Within GLLB-SC, the barium tin telluride BaSn<sub>3</sub>Te<sub>4</sub> (Cmmm) is found to have a theoretical E<sub>g</sub>^dir of 0.823 eV.

sodium disulfide (P-6m2) was studied in DFT-LDA, where its theoretical E<sub>g</sub>^dir equals 1.289 eV.